Simulation summary

| Crystal | Symmetry | System | Method | Result |
|---|---|---|---|---|
| HfZrPdS₆ | P1, triclinic | - | HSE06+D3 | cell volume per atom 21.0 Å³ per atom |
| Y₃Pd₂In₃ | P6̄2m, hexagonal | (0001) plane strained biaxially by -2.4%, remaining dimensions unchanged | rMS-RPBEl | DOS near E_F (about ±0.2 eV) 0.618 states/eV per atom; strain energy E_s 16.40 meV per atom; mean in-plane normal stress in the tension-positive convention -4.739 GPa |
| Ba₂LaIrO₆ | C2/m, monoclinic | +0.5% isotropic strain within the (001) plane | HSE06 hybrid DFT | magnetic moment per atom 0.20 μB per atom |
| Mo₂CrTaN₄ | P3̄m1, trigonal | - | r2SCAN+rVV10 | DOS near E_F (about ±0.2 eV) 0.442 states/eV per atom |